First-principles data

At the PBEsol at r2SCAN's lattice level, a F(C)-Sc(Si) pair in 4H-SiC (4H, q = +1, Cs symmetry) shows an average distance between the defect F atom and 2 neighboring Si atoms of 1.898 angstrom.